Simulation summary

| Formula | Symmetry | Method | Remark | Result | lab value |
|---|---|---|---|---|---|
| osmium sesquisilicide | #60 | HSE06 | - | calculated minimum direct band gap 1.43 eV | band gap = 2.3 eV (direct, approximate) |
| Ni₂Ge₃O₈ | #12 | r²SCAN+DMFT at 600 K with no U on the anions, paramagnetic, at long wavelengths | - | zero-frequency electronic refractive index n(0) within DMFT 1.97 | - |
| CrHfSbO₆ | #102 | r²SCAN+U | without scattering by spins | a-axis lattice thermal conductivity κ_lat at 300 K (r2SCAN+U, phonon BTE) 17.34 W/m·K; r2SCAN+U phonon thermal conductivity in the b direction at 300 K from the Boltzmann transport equation 17.34 W/m·K; lattice thermal conductivity along the c axis at 300 K (BTE, r2SCAN+U) 18.65 W/m·K; phonon thermal conductivity κ_ph in the direction where it is highest, from the Boltzmann equation with r2SCAN+U at 300 K 18.65 W/m·K; orientation-averaged κ_ph at 300 K with all elements monoisotopic (Boltzmann transport, r2SCAN with a Hubbard U correction) 17.94 W/m·K | - |
| BeGa₂O₄ | #148 | HSE06 | - | BTE-calculated a-axis lattice thermal conductivity κ_L at T = 300 K at the HSE06 level 13.13 W/m·K; κ_ph,b (300 K, HSE06 BTE) 13.13 W/m·K; lattice part of the thermal conductivity parallel to c at 300 K (Boltzmann transport theory, HSE06 hybrid DFT) 21.67 W/m·K; MFP below which phonons contribute 50% of κ_lat at 300 K (HSE06, BTE) 125.1 nm; average isotopically pure lattice thermal conductivity at 300 K (BTE, HSE06) 16.15 W/m·K; relative weight of the four-phonon channel in the scattering of phonons that carry heat, from HSE06-based Boltzmann transport at 300 K 4.0 % | - |